At the r²SCAN level, defect complex V_O + 2 H near the heterointerface of an amorphous HfO₂ film on amorphous InGaZn₄O₇ (1.8 Å from interface 1 on the amorphous HfO₂ side) (remark: one site in one model; one charge is only metastable; the same calculation in HSE06 missed its lab check) shows an E(+2/0) − EV, with EV of amorphous InGaZn₄O₇ of 2.45 eV.
At the TASK level, interstitial hydrogen near the interface between amorphous Al₂O₃ and the underlying amorphous InGaZn₄O₇ (1.2 Å inside a-InGaZn₄O₇ from interface 1, coordinated by 1 O (q = +1) or 1 In (q = -1)) (remark: one site in one model; a metastable level in HSE06; the glass itself may hold the carrier; the same calculation in HSE06 missed its lab check) shows an E(0/-1) − EV, with EV of amorphous InGaZn₄O₇ of 0.75 eV.